First-principles data

Calculations on a single Ni adatom on free-standing pristine monolayer h-BN under 6% biaxial tensile strain (TS for passing through the sheet) with r2SCAN+rVV10 yield a deformation energy, E_def, of the 2D sheet of 4.21 eV.